Calculated properties

La_Hf + V_O complex at the (110)-plane 180° domain wall in Pca2₁ orthorhombic Hf$_{0.5}$Zr$_{0.5}$O$_{2}$, with the tetragonal pattern reversed and the polar layers in register, cations ordered in planes that alternate along c, charge +1, defect at (0, 0, 0) and (0.25, -0.25, 0.25) of the non-polar parent's cell, 3-fold O site, one defect per 74 Å² of wall, wall moving with oxygen crossing the cation plane
functional: LDA on r²SCAN+rVV10 geometries
remark: not checked against measurements; the defect changes its form as the wall passes; a layer can be half reversed, so the wall's places are only nominal; depends on the cell's width; a well on the path isn't counted; uncorrected for its images' field, which can attract the wall
highest overall climb for the wall to pass the defect (easier direction): 1.229 eV
highest overall climb for the wall to pass the defect (harder direction): 1.229 eV

gas-phase reaction VCp2 + H2O → VCp(OH) + CpH
functional: transition-state theory on CCSD(T)//PBE0-D3(BJ)
remark: not checked against measurements; the saddle lies below the separated products; the barrier from the reactants' complex may be much higher
log10 of the rate per molecule in s⁻¹ under 100 Pa of the co-reactant (200 °C): -9.3
log10 of the rate per molecule in s⁻¹ under 100 Pa of the co-reactant (300 °C): -7.0
log10 of the rate per molecule in s⁻¹ under 100 Pa of the co-reactant (400 °C): -5.4

intermediate in the insertion reaction AlH(CH$_{3}$)$_{2}$ + SiF$_{2}$ → Al(SiHF$_{2}$)(CH$_{3}$)$_{2}$ in the gas phase, multiplicity 1, old and new bonds coexisting, off-pathway
functional: ωB97X-D3(BJ)
entropy at 298 K and 1 bar relative to the separated reactants: -166.3 J/(mol K)
Al-F distance (additional bond between the two reactants): 1.85 Å
Al-F Mayer bond order (additional bond between the two reactants): 0.53
total Hirshfeld charge on the first reactant's atoms: 0.08 e

alpha-quartz silica, $\mathrm{Ag_{i}}$ center, charge 0, spin 1/2, about C2 symmetry, nucleus: O with 2 Si at 1.62 Å, 4.57 Å from the atom with the most spin, mean of 2 alike
functional: r²SCAN on HSE06 geometries
remark: this charge is never the stable one; in a test radical the isotropic part was over 25% off the all-electron value
isotropic ¹⁷O hyperfine coupling a: -5.87 MHz
axial ¹⁷O hyperfine coupling b (A∥ = a + 2b): -1.11 MHz

(111) surface of silicon with one H atop every top-layer Si atom, etch step (*Si)GeH(OH)2 + HF(g) → *SiH + GeHF(OH)2(g) (HF breaking the last Ge-Si back bond), A = 1.15 nm² per surface cell
functional: ωB97M-V//r²SCAN+rVV10 with a CCSD(T) cluster correction
remark: r2SCAN+rVV10 missed its lab check on barriers
activation barrier (from the adsorbed state): 2.22 eV
transition-state energy (relative to the separated reactants): 1.76 eV
reverse barrier (from the adsorbed products): 2.23 eV

gas-phase dissociative attachment (e + Mo(OH) → OH + Mo⁻)
functional: r²SCAN-D4//ωB97X-D3(BJ)
remark: not checked against measurements
thermochemical threshold energy at 0 K: 3.21 eV

gas-phase dissociative electron attachment e⁻ + Si(SiMe3)Cl3 → SiCl3⁻ + SiMe3
functional: ωB97M-V//ωB97X-D3(BJ)
remark: not checked against measurements
thermochemical threshold energy at 0 K: 0.64 eV

rhodium aluminide (space group Pm$\bar{3}$m, cubic), slip by [001] on (110), biaxially stretched by 2% in the plane
functional: RPBE on r²SCAN geometries
remark: not checked against measurements
unstable stacking fault energy (relaxed only along the normal): 1286 mJ/m²